Simulation summary

r²SCAN gives a Ga atom (bonded to 4 O; 2.83 Å from the defect) at interstitial H (charge +1; as a hydroxyl; nearest metals Ga at 2.4 Å, Zn at 2.5 Å, In at 2.7 Å, Ga at 2.8 Å and In at 3.1 Å) in non-crystalline InGaZnO<sub>4</sub> (remark: such values missed their lab check; a learned potential made the glass; the sign means little, as η is near 1) a ⁷¹Ga quadrupolar coupling constant C_Q of -15.6 MHz and a η (EFG) of 0.92.
transition-state theory on rev-vdW-DF2//r2SCAN+rVV10 predicts that the reaction O-H* + Ru(tmm)(CO)3 → O-Ru(CO)3(tmm·H)* (Ru(tmm)(CO)3 = tricarbonyl(trimethylenemethane)ruthenium) at a full inhibitor layer of butyltrihydroxysilane (bound by Si(nBu)(OH)3 → SiC4H11O3* + H*; 2.8 per nm²) on methylated a-SiO<sub>2</sub> representing SiOCH, with surface densities of 2.8 nm⁻² for Si-CH<sub>3</sub> and 1.4 nm⁻² for OH (supercell area 1.45 nm², p<sub>gas</sub> = 10 Pa) (remark: not checked against measurements; from a constrained structure, not a true saddle; one patch of a glass that a learned potential made; the slab may have a lower form; the true top may be higher; with estimated vibrations) has a log10 of the rate constant from the adsorbed state in s⁻¹ at 250 °C of -9.5.